According to r2SCAN, CsNa2BiBr6 (R3) (remark: doubtful) has a conduction-band effective mass of 1.16 mₑ.
At the r2SCAN level, tetragonal ordered Rb2S0.5Se0.5 (No. 123) shows a volume per atom of 41 Å^3/atom.
At the PBEsol level, HfSc2Au (P4/mmm) shows a wavenumber of the lowest-lying optical phonon at the Brillouin zone centre (negative if imaginary) of 78.78 cm^-1.
At the r2SCAN+SOC level, Ba4Mg4Cu3Ag (I4mm) (remark: doubtful: it includes the strain energy of another functional's geometry) shows an enthalpy of formation of -0.1 eV/atom.
According to HSE06, rhombohedral SnZrCl6 (No. 148) (remark: without LO-TO splitting) has a highest optical phonon frequency at Γ of 327 cm^-1.
According to SevenNet-l3i5 (machine-learned potential), monoclinic KZrNO5 (No. 15) has an enthalpy of formation of -1.4 eV/atom.
According to MACE-MPA-0 (machine-learned potential), orthorhombic MnPdPt2O6 (No. 65) (remark: not the ground state) has a shear sound speed (polycrystalline) of 2.657 km/s and an elastic-constant Debye temperature TD of 390.4 K.
At the LDA level, monoclinic Rb2TiCl2Br4 (No. 12) (remark: doubtful: it includes the strain energy of another functional's geometry) shows an enthalpy of formation of -1.8 eV/atom.
According to TASK, trigonal NaLiV2S4 (No. 164) (fixed NaLiTa2S4 cell) has a computed band-gap energy of 0.3 eV.
At the HSE06 level, tetragonal WZn2Ga (No. 123) shows a volume per atom of 14 Å^3/atom.
At the SevenNet-0 (machine-learned potential) level, hexagonal Mn2CSb (No. 194) (fixed Nb2CSb cell) (remark: without LO-TO splitting) shows a highest optical phonon frequency at Γ of 325 cm^-1.
According to PBE0+SOC, In2GaAlAs4 (R3m) has a volume per atom of 26 Å^3/atom.
According to SCAN0, tetragonal K2MgH4 (No. 139) has a computed lowest direct bandgap of 5.942 eV.
At the N12 level, tetragonal YPt2Zn (No. 123) (remark: without LO-TO splitting) shows a highest optical phonon frequency at Γ of 210 cm^-1.
At the r2SCAN level, Al7P2AsSb4 (R3m) shows a conduction-band effective mass of 0.17 mₑ.
At the r2SCAN level, orthorhombic ScAgZrS4 (No. 74) shows a computed lowest direct bandgap of 0.834 eV.